First-principles data

Ti (titanium) (P6/mmm, hexagonal), uniaxial [0001] strain of +1.5% / r²SCAN / computed VBM–CBM gap 0.00 eV; vs experiment: unstrained Ti (hexagonal): band gap 0 eV (a metal, no gap)